{"compound": "Al2Ti", "space_group": "Cmmm", "system": "antisite disorder, long-range order parameter -0.01, where 1 is ordered and 0 random, begun with parallel moments, atoms at rest, averaged over directions", "method": "r²SCAN + Kubo-Greenwood on PBEsol geometries", "remark": "not checked against measurements; this functional tends to overestimate metals' moments; relaxed without spin", "single-spin-channel residual resistivity ρ_0 (spin parallel to the initial magnetisation) [μΩ cm]": 330, "spin-resolved residual resistivity for spin opposite to the starting magnetization [μΩ cm]": 290}
{"compound": "CoAl", "space_group": "#221", "system": "randomly distributed substitutional Al on Co sites, 11.8 per 100 lattice sites, or 24% of the Co sites, begun with parallel moments, atoms at rest, averaged over directions", "method": "PBEsol + Kubo-Greenwood", "remark": "functionals differ widely on it", "single-spin-channel residual resistivity ρ_0 (spin parallel to the initial magnetisation) [μΩ cm]": 130, "spin-resolved residual resistivity for spin opposite to the starting magnetization [μΩ cm]": 330}